DFT results

InGaZnO4 with an amorphous structure, In atom (bonded to 6 O; to 5 O without the defect; 2.91 Å from the defect) at interstitial H (charge -1; as a hydroxyl; nearest metals Zn at 2.1 Å, Ga at 2.4 Å, In at 2.5 Å, Zn at 2.6 Å and Zn at 2.7 Å)
functional: DFT-r2SCAN
remark: not checked against measurements; a learned potential made the glass; metals trap two of the electrons, and in HSE06 such forms are almost never as stable as charge +1; includes a lasting rearrangement of the glass; without the cell's charged background, about 0.2 eV higher per unit of positive charge; with the core hole its sign may differ
initial-state In 1s core-level binding energy shift relative to the In average in the defect-free film: 0.55 eV
initial-state ΔBE(In 1s) vs. the same atom without the defect: 0.25 eV